| formula | space group | functional | distance to the next valence band of its spin [eV] |
|---|---|---|---|
| MnN4Pu2Sr | Cmcm | r2SCAN | 0.00 |
| FrGdO2 | P63/mmc | r2SCAN | 0.06 |
| Bi2FeNaO6 | R3 | r2SCAN+U | 0.13 |
| Np2O6U | Immm | r2SCAN | 0.00 |